Computed values

crystal; space group; system; method; remark; net spin on all the In atoms [electrons]; net spin on all the O atoms [electrons]; net spin on all the Si atoms [electrons]
bixbyite In2O3; Ia-3; Si on In's site next to interstitial O, charge 0, spin 1/2, on the In site with 6 O at a mean 2.19 Å, about C1 symmetry; hybrid DFT (HSE06); this charge is never the stable one; -0.02; 1.01; 0.01